We ran rev-vdW-DF2 on the reaction SiBr4* → SiBr3* + Br* on Si-terminated ZrSi2(021) (axes c < a < b) (remark: not checked against measurements) and found that its energy change of the surface reaction, each species adsorbed on its own is -1.89 eV.
We ran r2SCAN+rVV10 on the etch step (*Ge)2(*SiH)GeH + H2O2(g) → (*Ge)(*SiH)GeH(OH) + *Ge(OH) (H2O2 breaking the Ge-Ge back bond) on Si<sub>0.5</sub>Ge<sub>0.5</sub>(100)-2×1 capped with one H per dimer atom (1.22 nm² slab cell) (remark: not checked against measurements; one random arrangement of the alloy; other bonds change too) and found that its energy of reaction, separated reactants to product is -2.81 eV.
We ran r2SCAN+rVV10 on the reaction Al-O + CH3OH → Al-OCH3 + H-O of one molecule with one Al-O bond in Al<sub>2</sub>O<sub>3</sub> (amorphous) (single typical site: bond length 1.77 Å, Al under attack with 5 O neighbors, departing O with 3 Al neighbors and angles to the bond of 127° and 130°) (remark: this method missed its lab check on reaction energies; a learned potential made the glass; other bonds change too; the search is unsure in glasses with a metal; the molecule splits at another bond first) and found that its energy of reaction from the separated gas molecule and glass, negative when energetically favored is 1.99 eV.
When the ligand transfer F* + AlCl(CH3)2 → Cl* + AlF(CH3)2, which hands Cl to a top Zn atom (originally bonded to 5 F) on (110) ZnF<sub>2</sub> (1.65 nm² slab cell) is calculated with rev-vdW-DF2//r2SCAN+rVV10 (remark: not checked against measurements; the product has a lower form), the reaction energy from the separated reactants to the separated products is 0.05 eV and the E<sub>des</sub> of the gaseous product is 1.50 eV.
We ran HSE06-D3(BJ)//r2SCAN+rVV10 on the reaction [C5H5N]H* + Hf(NMe2)4 → [C5H5N]Hf(NMe2)3* + HNMe2 (Hf(NMe2)4 = tetrakis(dimethylamido)hafnium) at a full inhibitor layer of pyridine (bound by pyridine + H* → C5H6N*; 1.4 per nm²), less one molecule per cell, on amorphous TiO<sub>2</sub> with 4.1×10¹⁴ OH/cm² (in-plane cell area 1.46 nm²) (remark: not checked against measurements; a product has no bond to the surface, and might desorb; one patch of a glass that a learned potential made) and found that its reaction energy from the separated reactants to the adsorbed products is -1.77 eV and its reaction energy from the separated reactants to the separated products is -0.82 eV.
We ran r2SCAN+rVV10//rev-vdW-DF2 on Ti(CH<sub>3</sub>)<sub>2</sub>(ads) → Ti(CH<sub>2</sub>)(CH<sub>3</sub>)(ads) + H(ads) on TiSi(210) (Si termination, b < c < a setting) (remark: this method puts whole depositions too far uphill) and found that its energy change of the surface reaction, each species adsorbed on its own is 0.41 eV.
We ran HSE06-D3(BJ)//r2SCAN+rVV10 with a CCSD(T) cluster correction on the etch step (*Si)2(*SiCl)Si• + Br2(g) → (*Si)2(*SiCl)SiBr + Br(g) (the dangling bond taking Br from Br2) on Si(100)-(2×1), with one Cl on each dimer atom (1.18 nm² cell) (remark: not checked against measurements; without the halogen atom's spin-orbit coupling) and found that its reaction energy from the separated reactants to the separated products is -1.57 eV and its reaction energy with products still adsorbed, relative to the separated reactants is -1.71 eV.
When the reaction [C4H7O2]* + Mo(CO)6 → [C4H7O2]Mo(CO)5* + CO at a full inhibitor layer of butanoic acid (bound by nPrCOOH + OH* → C4H7O2* + H2O; 3.4 per nm²) on amorphous SiO<sub>2</sub> with 4.1×10¹⁴ OH/cm² (in-plane cell area 1.45 nm²) is calculated with rev-vdW-DF2//r2SCAN+rVV10 (remark: not checked against measurements; one patch of a glass that a learned potential made; the slab has a lower form), the reaction energy from the separated reactants to the adsorbed products is 0.44 eV.
We ran optB88-vdW//r2SCAN+rVV10 on the reaction Hf(NEtMe)4 → Hf(NEtMe)3* + NEtMe* (Hf(NEtMe)4 = tetrakis(ethylmethylamido)hafnium) at a full inhibitor layer of (dimethylamino)trimethylsilane (bound by SiMe3(NMe2) → SiC5H14N* + ½ H2; 1.9 per nm²) on pristine Ru(0001) (in-plane cell area 1.57 nm²) (remark: not checked against measurements; the inhibitors move aside, over an unknown barrier) and found that its reaction energy from the separated reactants to the adsorbed products is 0.86 eV.
When the reaction Mo((CH3)3CN)N* → MoN* + (CH3)3CN* on Mo/N-terminated β-Mo2N(001) is calculated with RPBE//rev-vdW-DF2 (remark: this method puts whole depositions too far uphill; the program warned about an electronic state), the energy change of the surface reaction, each species adsorbed on its own is 0.77 eV.
When the reaction MoO2Cl2 → MoO2Cl2* (between the inhibitors) at a full inhibitor layer of pyridine (bound by pyridine → C5H4N* + ½ H2; 4.7 per nm²), less one molecule per cell, on bare W(110) (1.48 nm² cell) is calculated with optB88-vdW//r2SCAN+rVV10 (remark: not checked against measurements; the inhibitors move aside, over an unknown barrier), the reaction energy from the separated reactants to the adsorbed products is -3.33 eV.
When the reaction N-SiH2I* + N → N-SiHI* + NH (hydrogen abstraction by a radical; following N-H* + SiH2I2 → N-SiH2I* + HI; the grafted Si is bonded to one NH of the surface) on (0001) face of β-Si<sub>3</sub>N<sub>4</sub> bearing 6.0 NH<sub>2</sub> and 6.0 NH per 100 Å² (A<sub>cell</sub> = 1.50 nm²) is calculated with r2SCAN+rVV10 (remark: not checked against measurements), the reaction energy from separated reactants to separated products is 0.22 eV, the relative energy of the adsorbed product state before desorption (separated reactants = 0) is 0.00 eV and the gaseous product desorption energy is 0.22 eV.
We ran rev-vdW-DF2 on the reaction CH3C(CH2)NCCHN* → CH3C(CH)NCCHN* + H* on Co/Si-terminated CoSi(100) (remark: not checked against measurements) and found that its energy change of the surface reaction, each species adsorbed on its own is 0.54 eV.
We ran RPBE//rev-vdW-DF2 on the loss of one O atom from adsorbed IrO(CH<sub>2</sub>CHCHCH<sub>2</sub>) to the Ir(111) surface, leaving Ir(CH<sub>2</sub>CHCHCH<sub>2</sub>)* and O* (remark: this method puts whole depositions too far uphill) and found that its energy change of the surface reaction, each species adsorbed on its own is -0.36 eV.
When the conversion of adsorbed CH<sub>3</sub>CH<sub>2</sub>OH and adsorbed chlorine into adsorbed CH<sub>3</sub>CH<sub>2</sub>O and adsorbed HCl on Mo(110) is calculated with r2SCAN+rVV10//rev-vdW-DF2 (remark: not checked against measurements), the energy change of the surface reaction, each species adsorbed on its own is 0.96 eV.
We ran optB88-vdW//r2SCAN+rVV10 on the reaction Ru(tmm)(CO)3 → C7H5O3Ru* + H* (by C-H scission; Ru(tmm)(CO)3 = tricarbonyl(trimethylenemethane)ruthenium) at a full inhibitor layer of aniline (bound by aniline → C6H6N* + ½ H2; 2.0 per nm²), less one molecule per cell, on pristine Co(0001) (in-plane cell area 1.47 nm²) (remark: not checked against measurements; other bonds change too; the inhibitors move aside, over an unknown barrier) and found that its reaction energy from the separated reactants to the adsorbed products is -3.14 eV.